1. BrI2La, Se-on-Br substitution (SeBr) in a sheet, 1 out of 8: PBEsol+D3(BJ) conduction band minimum below the vacuum level 5.70 eV
2. ScSe2, thin (001)-oriented layer, ≈10 Å thick, Se → S substitution at the outermost Se sites: r2SCAN conduction band minimum below the vacuum level 4.34 eV
3. H2LiN, Ni-on-Li substitution (NiLi) in a sheet, dopant: Ni, 25%: r2SCAN (remark: doubtful: the cell isn't fully relaxed) conduction band minimum below the vacuum level 3.25 eV
4. TaNO [I41md], (100) surface, 7.8 Å film: r2SCAN+rVV10 conduction band minimum below the vacuum level 4.29 eV